Calculated properties

| Formula | Space group | Case | Functional | Remark | Result |
|---|---|---|---|---|---|
| SnO2 | Fd-3m | -1.2% uniaxial strain along [110] | GGA-PBEsol | - | energy relative to the unstrained structure 1.041 meV/atom; uniaxial normal stress (compression negative) -1.721 GPa |
| Al4OsLa | Pmma | (010) plane strained biaxially by +1.2% | GGA-PBEsol | doubtful | energy relative to the unstrained structure 2.764 meV/atom |
| zirconium oxide | P42/nmc | +0.75% shear deformation between [001] and [110] | WC | - | energy relative to the unstrained structure 0.085 meV/atom; shear stress 0.369 GPa |
| SnMg2Se4 | Fd-3m | (001) plane strained biaxially by -0.8% | r²SCAN | - | energy relative to the unstrained structure 0.707 meV/atom; average in-plane stress (tensile positive) -0.557 GPa |
| Zn4S2SeTe | P3m1 | under uniaxial strain of +2% in the [0001] direction | Stillinger-Weber (force field) | - | energy relative to the unstrained structure 2.786 meV/atom; uniaxial normal stress (compression negative) 1.925 GPa |
| Sc2VAsO8 | Amm2 | +2.25% biaxial strain in the (001) plane | GGA-PBEsol | doubtful: two programs disagree under PBEsol | energy relative to the unstrained structure 6.799 meV/atom |
| aluminium titanate | Pnnm | (010)-plane biaxial strain: +3%, cell clamped out of plane | GGA-PBEsol | doubtful: two programs disagree under PBEsol | energy relative to the unstrained structure 20.82 meV/atom |
| Co2Ti3Si3 | Cmcm | under uniaxial strain of -2.4% in the [010] direction | PET-OMat-S (machine-learned potential) | - | energy relative to the unstrained structure 4.569 meV/atom; uniaxial normal stress (compression negative) -4.508 GPa |